First-principles data

Formula & Space group & System & Theory & Remark & Result \\
\hline
ordered PbZr$_{0.5}$Ti$_{0.5}$O$_{3}$ & R3m, rhombohedral & copper in an interstitial position (Cu$_{\mathrm{i}}$), under the most favourable growth conditions for the dopant, Δμ_Cu = 0 eV relative to the elemental phase & r2SCAN with HSE06 band edges & a lower state may be missing; not checked against measurements & formation energy at the VBM for charge state +3 -2.98 eV; formation energy at the VBM for charge state +2 -2.12 eV; formation energy at the VBM for charge state +1 -0.25 eV; formation energy at the VBM for charge state -1 6.90 eV; formation energy with the Fermi level at midgap 1.69 eV \\
amorphous SiO$_{2}$ with 4.1 OH/nm² & - & tricarbonyl(2,3-dimethylbutadiene)ruthenium adsorbed on a full inhibitor layer of butylphosphonic acid (bound by BuPO3H2 + OH* → PC4H10O3* + H2O; 3.4 per nm²), 1.45 nm² surface unit cell & transition-state theory on optB88-vdW//r2SCAN+rVV10 & not checked against measurements; one patch of a glass that a learned potential made; the slab has a lower form; with estimated vibrations & log10[k$_{des}$,mol (s⁻¹)] at 150 °C 9.2; log10[k$_{des}$,mol (s⁻¹)] at 250 °C 11.0; log10[k$_{des}$,mol (s⁻¹)] at 350 °C 12.1 \\
GaN & P63mc & wurtzite structure, in shear on (11-22) along [11-2-3], other stresses relaxed & r²SCAN & this method missed its lab check & theoretical strength in shear τ$_{th}$ (first local maximum of the Cauchy stress) 22.3 GPa; normalized ideal shear strength τ$_{max}$/G 0.175 \\
solid In(hfac)3 & - & molecular solid in P21/c, primitive cell of 4 formula units, assumed to pack like the corresponding chromium compound & rev-vdW-DF2 & this method missed its lab check on differences between like compounds; this functional's sublimation energies depend on the pseudopotentials & E$_{sub}$ (no ZPE or thermal corrections) 122.0 kJ/mol; ΔH$_{sub}$(298 K) estimated as ΔE$_{static}$ − 2RT 117.0 kJ/mol; E(unrelaxed isolated molecule) − E(crystal per molecule) 128.5 kJ/mol; single-molecule energy change on optimisation in vacuo from the solid-state geometry -6.5 kJ/mol \\
gaseous Ga(OAc)2 & - & name: bis(acetato)gallium & B2GP-PLYP-D3(BJ)//ωB97X-D3(BJ) & not checked against measurements & vertical IE 8.01 eV; adiabatic ionization energy 6.41 eV; electron affinity at the fixed neutral geometry 1.20 eV; adiabatic electron affinity (AEA) for forming the rearranged anion 2.31 eV; VDE (rearranged anion) 3.80 eV \\
amorphous HfO$_{2}$ with 6.7 OH/nm² & - & reaction C5H13O3Si* + H2O → C5H14O3Si + OH* at a full inhibitor layer of trimethoxy(propyl)silane (bound by Si(nPr)(OMe)3 + H* → SiC5H13O2* + CH4O; 2.5 per nm²), 1.19 nm² surface unit cell, gas-phase pressure of 10 Pa & transition-state theory on optB88-vdW//r2SCAN+rVV10 & r2SCAN+rVV10 missed its lab check on layers' densities and losses; one patch of a glass that a learned potential made & Arrhenius activation energy referenced to the adsorbed state at 250 °C 0.73 eV; common logarithm of the forward reaction rate coefficient (per second, from the adsorbed state) at 250 °C 4.9; log10 of the reverse rate constant in s⁻¹ at 250 °C 9.9; −k$_{B}$ d ln k$_{des}$/d(1/T) of the gaseous product at 250 °C 1.03 eV; base-10 logarithm of the product desorption rate constant in s⁻¹ at 250 °C 11.2; log10 γ (γ = reaction probability per collision) at 250 °C -6.3 \\
the gas-phase ion-pair formation e⁻ + Co(CO)(NO)(OH2) → Co(CO)(NO)⁻ + H2O⁺ + e⁻ & - & - & r2SCAN-D4//ωB97X-D3(BJ) & not checked against measurements & reaction threshold energy from thermochemistry at 0 K 11.72 eV \\
gas-phase dissociation SiMe2F⁻ → SiMeF⁻ + CH3 & - & - & ωB97M-V//ωB97X-D3(BJ) & not checked against measurements & E$_{diss}$ at 0 K 3.18 eV \\
molybdenum mononitride & Pnma, orthorhombic & aluminum diffusion by exchange with a vacancy, substituting for Mo, with an Mo vacancy partner, cell setting b < c < a & HSE06 on r2SCAN geometries & not checked against measurements; the perfect host can distort, which makes this less sure; a structure wasn't relaxed in its final electronic state; a hybrid on so coarse a k-mesh is unreliable in a metal; activation energies built on it missed their lab check & migration energy along [010] 2.79 eV \\
reactant complex of the gas-phase ligand exchange Si(CH3)3(N(CH3)2) + AlH3 → SiH(CH3)2(N(CH3)2) + AlH2(CH3) & - & S = 0 & PW6B95-D3(BJ)//ωB97X-D3(BJ) & not checked against measurements & enthalpy change from the free reactants at 298 K -126.1 kJ/mol \\
Pt2CdZn & P4/mmm & - & LAK & not checked against measurements & specific Sharvin conductance, (001) plane 0.727 ×10¹⁵ S/m²; specific Sharvin conductance, (100) plane 0.651 ×10¹⁵ S/m²; specific Sharvin conductance, (110) plane 0.593 ×10¹⁵ S/m²; specific Sharvin conductance, (101) plane 0.636 ×10¹⁵ S/m²; specific Sharvin conductance, (111) plane 0.613 ×10¹⁵ S/m²; orientation-averaged ballistic conductance per unit area 0.651 ×10¹⁵ S/m² \\
4H-SiC(0001), with one H on each top Si atom, after adsorbing 8.1 H per nm² & - & removal of one surface atom as SiH4(g), surface unit cell of 0.98 nm² & HSE06//r2SCAN+rVV10 & not checked against measurements; a rebuilt layer, which a real surface needn't reach; an upper bound; on the hexagonally stacked one of this polytype's two terraces & lowest removal energy found among the sites, with any ligands supplied by the surface 2.43 eV \\